Calculated properties

Crystal & Symmetry & Theory & Result \\
\hline
tetragonal CrCuSbO₆ & P4₂nm, no. 102 & r²SCAN & mean-field transition temperature TMF 342 K; asymptotic Curie temperature -458 K; energy width of the spin-wave spectrum 123 meV \\
monoclinic Ga₂AuCa₂ & C2/m, no. 12 & r²SCAN & interband contribution to ε2 at 0.5 eV 76; interband contribution to ε2 at 0.75 eV 40; interband contribution to ε2 at 1 eV 29; interband contribution to ε2 at 1.25 eV 19; interband contribution to ε2 at 1.5 eV 17; interband contribution to ε2 at 2 eV 15 \\
triclinic W₂CrTeO₁₂ & P1, no. 1 & r²SCAN & effective mass of electrons 3.90 m₀ \\
Fe2CoAuN & P4/mmm & r²SCAN & Fe-site μ_spin magnitude (incl. SOC) 2.65 Bohr magnetons; Co-site μ_spin magnitude (incl. SOC) 1.58 Bohr magnetons; net spin moment with SOC 7.21 μB per formula unit \\